| Formula | Space group | Theory | Result |
|---|---|---|---|
| rocksalt yttrium monotelluride | - | r2SCAN+rVV10 | ρ 6.22 g/cm³; ΔE vs. competing phases 35 meV per atom; atomisation energy per atom 4.97 eV per atom; DOS(EF) 0.56 per eV per atom |
| tetragonal Au8Ag(411) | I4/mmm | DFT (r2SCAN) | E_vac − EF 5.1 eV |